First-principles data

compound & symmetry & system & theory & remark & net magnetization [μB/atom] & measured \\
\hline
RhPt$_{2}$Ni & P3m1 & - & r2SCAN meta-GGA & - & 0.73 & - \\
MoMnP2 & P-3m1 & on the lattice of CrMnP2 & GGA-PBE & - & 0.32 & - \\
MnFe$_{6}$Co & P4/mmm & - & TPSS & - & 2.04 & - \\
CrF$_{3}$ & R$\bar{3}$c & - & GGA-PBEsol & - & 0.75 & - \\
Fe$_{3}$CoPt$_{2}$ & P3m1 & - & MS2 & - & 1.82 & - \\
YBiMn$_{2}$O$_{6}$ & R3 & - & PBE+U & - & 0.80 & - \\
TaVSe5 & I4mm & - & GGA-PBE & - & 0.13 & - \\
NdMnO$_{3}$ & Pm$\bar{3}$m & - & GGA-PBEsol & not the ground state & 1.32 & - \\
CoPt$_{2}$Ni & Pmmm & - & GGA-PBEsol & - & 0.84 & - \\
Li$_{3}$Cr$_{2}$MnO$_{6}$ & P$\bar{1}$ & - & PBE+U & - & 0.00 & - \\
VGe$_{3}$ & Pm$\bar{3}$n & +1.5% uniaxial strain along [111], other dimensions held & GGA-PBE & - & 0.40 & - \\
MnFePtNi & P3m1 & - & revPBE & doubtful & 0.08 & - \\
Ni$_{2}$AsP$_{2}$O$_{10}$ & P2$_{1}$/m & - & r2SCAN meta-GGA & - & 0.00 & - \\
T′-phase Pr$_{2}$CuO$_{4}$ & - & +1.6% biaxial strain in the (001) plane & GGA-PBE & - & 0.50 & - \\
CrAs & P6$_{3}$/mmc & - & GGA-PBE & - & 1.24 & CrAs (zincblende, F-43m): saturation moment per atom 1.5 μB (film, 300 K, epitaxial on GaAs(001), field in plane, SQUID magnetometry) \\
FeBr$_{2}$ & - & sheet, +3% biaxial strain in its plane & LDA (VWN) & - & 1.33 & - \\